Simulation summary

1. BiMgVO5 (No. 14): r²SCAN+rVV10 compression modulus 82 GPa